DFT results

| Compound | Symmetry | System | Functional | Work function Φ [eV] |
|---|---|---|---|---|
| Ni2Co3O8(100) slab | C2/m, No. 12 | terminated by Ni over 2 O | r²SCAN | 5.63 |